Calculated properties

1. PdPtSe2S2 (P-1): r²SCAN (remark: doubtful: it includes the strain energy of another functional's geometry) alloy formation enthalpy from the P21/c parent compounds PdSeS and PtSeS -0.798 meV atom⁻¹
2. Pd3PtSe4S4 (P-1): TPSS (remark: doubtful: it includes the strain energy of another functional's geometry) alloy formation enthalpy from the P21/c parent compounds PdSeS and PtSeS -0.348 meV atom⁻¹